cubic Na3HTe (Pm-3m, No. 221) (temperature: 300) was studied in Boltzmann equation in PET-MAD, on a structure that the potential relaxed and DFT didn't, where its relative coherence contribution to the lattice thermal conductivity at 300 K (BTE, machine-learned potential) equals 14.00 %, its τ_4ph⁻¹/τ_tot⁻¹ for heat-carrying phonons at T = 300 K (machine-learned potential, Boltzmann equation) equals 17.0 %, its phonon mean free path at which the normalized cumulative κ_L reaches 0.5 (BTE with an MLFF, T = 300 K) equals 4.3 nm, its lattice thermal conductivity along the a axis at 300 K from the Boltzmann transport equation with a machine learning interatomic potential equals 1.33 W/(m·K), its κ_L along b at 300 K (BTE, MLIP) equals 1.33 W/(m·K) and its κ_L along c at 300 K (MLIP-BTE) equals 1.33 W/(m·K).
monoclinic CuCdBS3 (Cc, No. 9) was studied in DD-RSH-CAM with spin-orbit coupling, where its calculated VBM–CBM gap equals 2.61 eV.
triclinic Zn2FeWO6 (P1, No. 1) was studied in r2SCAN+U, where its bulk modulus B_0 equals 157 GPa.
Ba8Pb2Sn3Sb3O24 (Pm-3m) was studied in r²SCAN, where its mass density equals 7.24 g/cc, its energy above the lowest-energy combination of other phases equals 19 meV per atom, its E_coh equals 4.97 eV atom⁻¹ and its density of states at the Fermi level equals 0.10 per eV per atom.
rhombohedral NiCoO2 (R-3m, No. 166) was studied in r2SCAN+U, where its max. atomic moment equals 2.59 μ_B, its μ_0M equals 0.31 T and its energy of the lowest non-ferromagnetic order relative to the ferromagnetic state equals -86 meV per magnetic atom.
Within vdW-DF3-opt2, rhombohedral Y2InTe4 (R3m, No. 160) (NSP calculation) is found to have a volume of 33.5 Å^3/atom.
orthorhombic BaLu2O4 (Pnma, No. 62) was studied in a fit to the RPA's screening (on r2SCAN's bands), where its range-separation parameter of the model dielectric function equals 1.44 Å⁻¹.
Ta3CuAl2C (Fd-3m) was studied in r²SCAN, where its modulus of elasticity in shear equals 142 GPa and its Young's modulus (Y) equals 347 GPa.
Cs2Sn2Te5 (C2/c) was studied in r2SCAN+rVV10, where its bulk modulus B_0 equals 11 GPa.
orthorhombic RhBi3 (Pnma, No. 62) was studied in r2SCAN+rVV10, where its modulus of elasticity in shear equals 18 GPa and its Young's modulus (Y) equals 48 GPa.
Within r²SCAN, the (110) surface of BeGa2O4 (Pnma) is found to have a surface energy of 1.74 J/m².
tetragonal Th5SnSi2 (I4/mcm, No. 140) was studied in r²SCAN, where its formation enthalpy equals -0.58 eV atom⁻¹.
Within r2SCAN+rVV10, the (10-10) face of hexagonal GaAlSi2As2 (P6_3mc, No. 186) is found to have a surface energy of 1.18 J/m².
orthorhombic Co2GaAs (Pmm2, No. 25) (compare: mixture) was studied in GGA-PBEsol, where its PBEsol equilibrium volume equals 13.43 Å^3/atom and its energy of formation ΔE_f (GGA-PBEsol) equals -0.291 eV atom⁻¹.
CeSbNTe2 (R-3m) was studied in r²SCAN, where its magnetic moment equals 0.00 Bohr magnetons per atom.
Within r2SCAN, of the electrons alone, at long wavelengths, CsPb2I5 (Cmmm) is found to have a Δn of 0.293 and an optical refractive index of 2.412.
Within r2SCAN+D4, MgHfTe2IBr (P3m1) is found to have a formation enthalpy of -1.22 eV atom⁻¹.
The (111) face of cubic LiTl2FeF6 (Fm-3m, No. 225) was studied in r²SCAN, where its surface energy equals 0.27 J/m².
Within r2SCAN with independent particles and HSE06's gap, rhombohedral Zn3SnGeTe5 (R3m, No. 160) is found to have a spread in the absorption edge across light polarizations of 0.03 eV, an IPA optical dielectric constant of 13.49, a theoretical maximum solar cell efficiency for a film 30 nm thick of 18.5 % and an α at λ = 589 nm of 19.87 per μm.
Within HSE, tetragonal CaV2O6 (I4/mmm, No. 139) is found to have a magnetic moment of 0.00 Bohr magnetons per atom.
Within r²SCAN, BaGa2H (P3m1) is found to have a formation enthalpy of -0.49 eV atom⁻¹.
Within r2SCANh, orthorhombic Ga2Al5P5S3 (Pmc2_1, No. 26) (remark: without LO-TO splitting) is found to have a highest optical phonon frequency at Γ of 533 cm^-1.
cubic Ba3InTa4O12 (Im-3m, No. 229) was studied in r2SCAN, from the optical spectrum, where its free-carrier plasma frequency ω_p equals 4.27 eV.
cubic ScRu3B (Pm-3m, No. 221) was studied in r²SCAN, where its magnetic moment equals 0.00 Bohr magnetons per atom.
TaVSb4 (Cm) was studied in r²SCAN (remark: with spin-orbit coupling), where its energy above the lowest-energy combination of other phases equals 51 meV per atom.
monoclinic Ti2PoO6 (C2, No. 5) was studied in r2SCANh, where its static ε_r equals 54.5.
Within r²SCAN, hexagonal CaCuP (P6_3/mmc, No. 194) is found to have a volume of 18.3 Å^3/atom.
VWO4 (P-1) (gap: HSE06, wavelength: 589, thickness: 500) was studied in r2SCAN+U with independent particles and HSE06's gap, where its spread in the absorption edge across light polarizations equals 0.15 eV, its α at λ = 589 nm equals 8.25 per μm, its theoretical maximum solar cell efficiency for a film 500 nm thick equals 29.7 % and its IPA optical dielectric constant equals 6.77.
monoclinic NaLiSrMgF6 (Pc, No. 7) was studied in r²SCAN, where its calculated VBM–CBM gap equals 8.25 eV.
monoclinic Au3InO6 (C2/m, No. 12) was studied in HSE, where its calculated smallest direct gap equals 2.69 eV.
Within r2SCAN+rVV10, the (10-17) face of rhombohedral SiS2F12 (R-3m, No. 166) (remark: perhaps lowered by a distortion) is found to have a surface energy of 0.11 J/m².
tetragonal SnGe5Si4 (I-4, No. 82) (temperature: 300) was studied in r²SCAN, where its LTC in the direction of easiest heat flow at 300 K from the phonon Boltzmann equation at the r2SCAN level equals 39.16 W/(m·K), its isotope-pure κ_ph at T = 300 K, averaged over directions (BTE, r2SCAN) equals 46.23 W/(m·K), its fractional four-phonon contribution to the inverse lifetime of heat-carrying phonons at 300 K from Boltzmann transport theory at the r2SCAN level equals 7.3 %, its MFP below which phonons contribute 50% of κ_lat at 300 K (r²SCAN, BTE) equals 677.2 nm, its lattice thermal conductivity κ_a at 300 K from r2SCAN BTE calculations equals 39.16 W/(m·K) and its BTE-calculated b-direction phonon thermal conductivity κ_ph at 300 K in r2SCAN equals 39.16 W/(m·K).